Computed values

formula  symmetry  functional  B0 [GPa]
barium strontium technetium oxide (BaSrTcO5)  Pnma  r2SCAN  95
zirconium niobium silicide (Zr4NbSi4)  Pnma  r2SCAN  150
zirconium tantalum carbide (Zr3Ta6C7)  P-31m  r2SCAN  249
titanium tantalum nitride (TiTa2N3)  P6_3/mmc  r2SCAN  330